First-principles data

| Formula | Space group | Case | Functional | Result |
|---|---|---|---|---|
| Ga | I-43d | -1% biaxial strain in the (111) plane | PBE+D4 | density of states within about 0.2 eV of the Fermi level 0.396 states/eV per atom |
| NaY2FeO6 | R-3 | uniaxial strain ε = +1.5% along [0001] | r²SCAN | electron effective mass 1.96 electron masses |
| SnSi4C5 | Imm2 | +0.5% biaxial strain parallel to (001) | PBEsol | lowest optical phonon at the zone centre (negative if imaginary) 152.1 cm⁻¹ |
| In4TeSeS2 | Pm | -1.5% biaxial strain parallel to (001) | PBEsol | volume 25 Å³ per atom |